Computed values

## Rb₂LiTiCl₆ (P3̄m1), (101̄0) facet, film 18.1 angstroms in thickness
HSE12s results
electron affinity: 2.48 eV

## ordered Cs₂N₃Br₀.₅Cl₀.₅ (Cmmm)
r²SCAN results
mean electron effective mass: 0.72 electron masses

## PuS (Fm3̄m), P dopant on a S site (P_S), on 1 of 16 sublattice sites
HSE results
net spin moment of the cell: 88.52 μB
largest spin moment on one atom: 5.043 μB

## BaPtO₃ (C2/m)
mBJ results
calculated band gap: 2.77 eV

## LaCr2P2 (I4/mmm)
GGA-PBEsol results
remark: without LO-TO splitting
highest zone-center phonon frequency: 391 cm⁻¹

## Cd3Zn2S3Te2 (I-4m2)
GGA-PBEsol results
bulk modulus: 56 GPa

## FeCu₂Al₄ (R3̄m), (0001) facet, film 13.2 angstroms in thickness
WC results
density of states within about 0.2 eV of the Fermi level: 0.412 states/eV per atom
spin polarisation near the Fermi level: 34.07 %
largest spin moment on one atom: 0.672 μB

## CdCl₂ (R3̄m), sheet, 2L
DFT-LDA results
cleavage energy: 0.22 J/m²

## ordered Ti₂Ga₀.₅Al₀.₅N (P6̄m2), neutral antisite Al on the Ti sublattice (Al_Ti) (site 2 of 2), 32-site supercell
MS1 results
density of states within about 0.4 eV of the Fermi level: 0.391 states/eV per atom

## SrNi₄In₂ (I4/mcm), (101) facet, film 5.5 angstroms in thickness
MACE-MPA-0 (machine-learned potential) results
surface energy: 1.00 J/m²

## ordered AgIn₀.₅Ga₀.₅Te₂ (I4̄2m), Pb dopant on an In site (Pb_In), on 1 of 4 sublattice sites
r²SCAN results
lattice constant a: 6.346 Å
lattice constant c: 13.01 Å
mean distance from the doped site to its 4 nearest neighbours: 3.021 Å
change in volume per atom: 1.264 %

## L12 AuCu3 (Pm-3m), Ga substituting for Au, 1 in 8
r²SCAN results
density of states within about 0.4 eV of the Fermi level: 0.294 states/eV per atom

## SrAgTeF (P4/nmm)
GGA-PBEsol results
volume: 21.8 Å³ per atom

## Ta₂Ti (P6₃/mmc)
LAK results
remark: doubtful: it includes the strain energy of another functional's geometry
formation energy: 0.16 eV per atom

## NaCl-type TmS, (001) facet, film 5.5 angstroms in thickness
GGA-PBEsol results
spin polarisation near the Fermi level: -95.33 %
largest spin moment on one atom: 1.167 μB

## TiMoPd (P4/nmm)
r²SCAN results
volume: 15.5 Å³ per atom

## ordered Hf₀.₂₅Zr₀.₇₅Se₂ (R3̄m), sheet, 3L
HSE06+D3 results
calculated smallest direct gap: 1.008 eV
hole mass (harmonic mean over directions): 0.197 m_e

## Cu2HgSiS4 (Pmn21), Te substituting for Hg, 1 in 4
MS-B86bl results
remark: doubtful: it includes the strain energy of another functional's geometry
substitution energy: 1.78 eV

## Hf₂Cu₂Ga (P4/mbm)
optB86b-vdW results
density of states within about 0.4 eV of the Fermi level: 0.642 states/eV per atom

## ordered Cd₀.₆Hg₀.₄S₀.₂Te₀.₈ (R3m), (112̄0) facet, film 9.0 angstroms in thickness
PET-OMat-S (machine-learned potential) results
surface energy: 0.12 J/m²

## RuB2 (Pmmn), (110) surface, 9.7 Å film
MS0 results
remark: doubtful: it includes the strain energy of another functional's geometry
surface energy: 2.26 J/m²

## Mg₁₄MnBi (P6̄m2), Cd dopant on a Mg site (Cd_Mg) (next to 2 Bi and 10 Mg), on 1 of 42 sublattice sites
PBEsol+DMFT results
largest lasting moment of a d shell in the paramagnet: 3.369 μB
largest instantaneous moment of a d shell: 3.484 μB

## CrCo2 (Cmcm), (010) surface, 12.8 Å film
AM05 results
work function: 4.79 eV

## NbV₄B₆ (Cmmm), Ta dopant on a vanadium site (Ta_V) (site 2 of 2), on 1 of 16 sublattice sites
optB88-vdW results
remark: doubtful: it includes the strain energy of another functional's geometry
substitution energy: 0.14 eV

## TiNbMoAl (P4mm), (110) facet, film 6.9 angstroms in thickness
r²SCAN+D3(BJ)-ATM+SOC results
surface energy: 2.56 J/m²

## Cs₃Rb₂CuBiSb (R3m)
HSE results
density: 4.563 g/cm³
mean distance to the nearest neighbour: 3.345 Å
lattice constant a: 6.413 Å
lattice constant c: 29.55 Å
mean distance from Sb to its nearest neighbour: 2.513 Å
mean distance from Bi to its nearest neighbour: 2.608 Å

## LaNiRuGe₂ (I4̄m2)
SevenNet-l3i5 (machine-learned potential) results
elastic constant C44: 38.02 GPa
Poisson's ratio (Hill average): 0.359
longitudinal speed of sound in a polycrystal: 4.319 km/s
transverse speed of sound in a polycrystal: 2.026 km/s
elastic Debye temperature: 257.0 K

## Hf3TiS4Se4, Cl substituting for S (site 4 of 4) in a sheet, 1 in 12
HSE results
electron affinity: 5.00 eV

## CaCu4In8 (C2/m)
BEEF-vdW results
density of states within about 0.4 eV of the Fermi level: 0.343 states/eV per atom

## FrPbBi (Imm2), (010) facet, film 14.3 angstroms in thickness
GGA-PBEsol results
ionization potential: 3.46 eV

## Ag₂CdSiSe₂Te₂ (Fmm2), As dopant on a Te site (As_Te), on 1 of 8 sublattice sites
DFT-LDA results
remark: doubtful: it includes the strain energy of another functional's geometry
substitution energy: 0.57 eV

## Rb₂KRhCl₆ (P3̄m1), neutral Rh self-interstitial (Rhᵢ), 30-atom cell, chemical potentials of the pure elements
PET-OMat-S (machine-learned potential) results
formation energy: 2.30 eV